DFT results

DFT (r2SCAN) predicts that TiCo2Ga5 (I4/mmm) has a volume scaling exponent of the magnetic moment of 5.30 and a B of 133 GPa. r²SCAN+rVV10 gives MnTeSe (P3m1) a volume scaling exponent of the magnetic moment of 0.46 and a B of 35.6 GPa. DFT (r2SCAN) predicts that Mg2ZrAg3 (P4/mmm) has a volume scaling exponent of the magnetic moment of 0.26 and a B of 81.1 GPa. r²SCAN+U gives La₃Ti₂O₇ (Fmmm) a volume scaling exponent of the magnetic moment of 0.90 and a B of 166 GPa. DFT (r2SCAN) gives TiNbSn (Cmcm) a volume scaling exponent of the magnetic moment of 4.08 and a B of 133 GPa. DFT (r2SCAN) gives MnFeB₂ (Pmc2₁) a volume scaling exponent of the magnetic moment of 1.89 and a B of 192 GPa. DFT (r2SCAN) predicts that Y₄NiRu₃ (I4/mmm) has a volume scaling exponent of the magnetic moment of 4.35 and a B of 109 GPa. DFT (r2SCAN) predicts that Co₅Al₂SiB₂ (P4/mbm) has a volume scaling exponent of the magnetic moment of 2.05 and a B of 242 GPa. DFT (r2SCAN) predicts that Cu₃Se₂ (P-42₁m) has a volume scaling exponent of the magnetic moment of 1.68 and a B of 82.1 GPa. DFT (r2SCAN) predicts that ScNbSi (I4/mmm) has a volume scaling exponent of the magnetic moment of 0.16 and a B of 120 GPa. r²SCAN+rVV10 gives MnTa2Se2S4 (Cc) a volume scaling exponent of the magnetic moment of 0.53 and a B of 36.6 GPa. DFT (r2SCAN) gives SrLa₃Zn₄ (P4/mmm) a volume scaling exponent of the magnetic moment of 1.01 and a B of 43.7 GPa. DFT (r2SCAN) gives Ca₂NiIr₃ (R-3m) a volume scaling exponent of the magnetic moment of 3.69 and a B of 158 GPa. DFT (r2SCAN) gives La₂NiPt₄Sb₃ (P-4m2) a volume scaling exponent of the magnetic moment of 2.21 and a B of 123 GPa. DFT (r2SCAN) predicts that MnPdVSe₄ (Cm) has a volume scaling exponent of the magnetic moment of 0.42 and a B of 58.6 GPa. DFT (r2SCAN) gives HfTiPdAg (P4mm) a volume scaling exponent of the magnetic moment of 14.5 and a B of 129 GPa.